Q: What does r2SCAN give for Ti$_{2}$TaCo$_{3}$ (#123)?
A: The L* is 75, the CIELAB a* is 1, the b* is -3 and the chroma C* is 3.

Q: What does r2SCAN give for Mg$_{4}$ZnIn$_{4}$ (#139)?
A: The small-sphere absorption in water over the 400–700 nm range is 4.3 μm²/μm³ and the small-sphere absorption in water over the 700–1350 nm range is 1.4 μm²/μm³.

Q: What does r2SCAN give for SrZnGa (#44)?
A: The L* is 82, the CIELAB a* is -2, the b* is 6 and the chroma C* is 6.

Q: What does r2SCAN give for Eu3Ge5 (Cmcm)?
A: The Eu 5d partial density of states at the Fermi level per eV per Eu atom is 0.38, the Eu 4f partial density of states at the Fermi level per eV per Eu atom is 0.59, the Ge 4s partial density of states at the Fermi level per eV per Ge atom is 0.018 and the Ge 4p partial density of states at the Fermi level per eV per Ge atom is 0.23.